Mg2PbHg3Se3Te3 (space group Cm); PBEsol; bulk modulus: 34 GPa